Calculated properties

| compound | space group | system | theory | remark | result | observed |
|---|---|---|---|---|---|---|
| tetragonal LiSr₂AgO₄ | P4/mmm | - | DFT-r2SCAN | - | volume per atom 13.8 Å³ per atom | - |
| orthorhombic MgHg₂O₃ | Pmm2 | - | SevenNet-l3i5 (machine-learned potential) | - | G_VRH 12.44 GPa; modulus of elasticity (Hill average) 35.64 GPa; νH 0.433; speed of sound (longitudinal, polycrystalline) 3.606 km s⁻¹; aggregate shear-wave velocity VS 1.242 km s⁻¹; Debye characteristic temperature from elastic data 166.0 K | - |
| Mg2Hg2SeTe3 | P3m1 | - | DFT-HSE06 | - | E_form -0.66 eV/atom | - |
| trigonal CsPbIrH₆ | P3m1 | - | DFT-r2SCAN | - | theoretical energy gap 2.36 eV | - |
| tetragonal Zr₂VC₃ | I4/mmm | - | PET-OMat-S (machine-learned potential) | - | E_form -0.62 eV/atom | - |
| monoclinic TaW₂Ru | Pm | - | DFT-PBEsol | - | electronic density of states near the Fermi level (within about 0.2 eV) 0.864 states/eV per atom; avg. Fermi velocity vF 4.052 10⁵ m/s; G_VRH 122.4 GPa; modulus of elasticity (Hill average) 321.9 GPa; direction-averaged Drude plasma frequency 5.872 eV; direction-averaged resistivity scaling figure of merit (ρ0λ) 7.616 10⁻¹⁶ Ω m² | - |
| tetragonal Zr₄TiGa | P4/mmm | - | DFT-r2SCAN | without LO-TO splitting | highest Γ-point phonon frequency 217 cm^-1 | - |
| triclinic ZnGeO₃ | P1̄ | - | BEEF-vdW | - | volume per atom 14.4 Å³ per atom | - |
| trigonal AuSbAs | P3m1 | - | DFT-PBEsol | - | bulk elastic modulus 95 GPa | - |
| tetragonal ordered InP₀.₂₅As₀.₅Sb₀.₂₅ | P4̄m2 | - | DFT (LDA) | without LO-TO splitting | highest Γ-point phonon frequency 298 cm^-1 | - |
| ZnO | I4/m | - | DFT-HSE06 | doubtful: it includes the strain energy of another functional's geometry | E_form -1.46 eV/atom | ZnO (hexagonal, P63mc): formation enthalpy = -350.5 kJ/mol (298 K) |
| Au3Cu5 | Cmmm | at 3 GPa | WC | - | electronic density of states near the Fermi level (within about 0.2 eV) 0.293 states/eV per atom | - |
| BeZnSe2 | Cm | - | r2SCAN+D3(BJ)-ATM | doubtful: it includes the strain energy of another functional's geometry | E_form -0.87 eV/atom | - |
| CsRb3Au2Bi2 | Pm | - | DFT-PBEsol | doubtful | mh* (harmonic average over directions) 1.292 mₑ | - |
| K2Ag2ThS4 | C2/m | - | SevenNet-l3i5 (machine-learned potential) | - | volume per atom 25.7 Å³ per atom | - |
| rhombohedral ordered In₀.₂₅Ga₀.₇₅N | R3m | - | DFT (LDA) | - | volume per atom 12.2 Å³ per atom | - |